Calculated properties

[PBEsol+DMFT] RuTi2O6 in P312, +1.5% equibiaxial strain in (0001), other strain components zero: maximum long-time d-shell magnetic moment in the paramagnetic phase = 1.616 μ_B, highest instantaneous on-site magnetic moment of the d electrons = 2.035 μ_B
[PBEsol+DMFT] Co7Sn in Fm-3m: maximum long-time d-shell magnetic moment in the paramagnetic phase = 0.874 μ_B, highest instantaneous on-site magnetic moment of the d electrons = 1.674 μ_B, m*/m_band = 2.132
[PBEsol+DMFT] full-Heusler TiRu2Ga: maximum long-time d-shell magnetic moment in the paramagnetic phase = 0.102 μ_B, highest instantaneous on-site magnetic moment of the d electrons = 1.510 μ_B, m*/m_band = 1.154
[PBEsol+DMFT] CuV2O6 in P-1, +2% uniaxial strain along [001], other dimensions held: maximum long-time d-shell magnetic moment in the paramagnetic phase = 0.813 μ_B, highest instantaneous on-site magnetic moment of the d electrons = 0.937 μ_B
[PBEsol+DMFT] Mn3Al2Si in Cmmm: maximum long-time d-shell magnetic moment in the paramagnetic phase = 2.232 μ_B, highest instantaneous on-site magnetic moment of the d electrons = 2.749 μ_B
[PBEsol+DMFT] wolframite-type NiMoO4, (001) plane strained biaxially by -2%: maximum long-time d-shell magnetic moment in the paramagnetic phase = 1.819 μ_B, highest instantaneous on-site magnetic moment of the d electrons = 1.875 μ_B
[PBEsol+DMFT] V5Ru4Pt in P4/mmm: maximum long-time d-shell magnetic moment in the paramagnetic phase = 0.774 μ_B, highest instantaneous on-site magnetic moment of the d electrons = 2.018 μ_B, m*/m_band = 1.500
[PBEsol+DMFT] MnCr2Co3 in C2/m, on the lattice of MnPt2Co3: maximum long-time d-shell magnetic moment in the paramagnetic phase = 3.485 μ_B, highest instantaneous on-site magnetic moment of the d electrons = 3.668 μ_B